First-principles data

| crystal | system | theory | remark | most stable defect charge state at the valence-band edge of 4H-SiC [e] | q(E_F = E_C), 4H-SiC [e] |
|---|---|---|---|---|---|
| vacant C site near the interface of SiO2 on 4H-SiC(1-100) | distance to interface 2: 5.6 Å, within 4H-SiC, site coordination: 4 Si | hybrid DFT (HSE06) | one site in one model; shallow levels aren't counted | 2 | -2 |